With DFT (PBEsol), we obtain for cubic Na₂BiIO₆ (space group Fm3̄m, #225) an electron effective mass m* of 0.28 m₀.
Calculations on hexagonal ScAuO₂ (space group P6₃/mmc, #194) ((0001) plane strained biaxially by -0.5%) with DFT (PBEsol) yield an electron effective mass m* of 0.61 m₀.